{"formula": "germanium-I", "case": "In–S defect pair (InGe–SGe), spin-1/2 defect with charge 0, symmetry close to C3v, in the experimental host lattice", "xc": "PBEsol on HSE06 geometries", "remark": "the cell is far too small for this state; sensitive to the k-mesh", "net unpaired spin on all germanium atoms combined [electrons]": 0.94, "net unpaired spin on all indium atoms combined [electrons]": 0.01, "net unpaired spin on all sulfur atoms combined [electrons]": 0.05}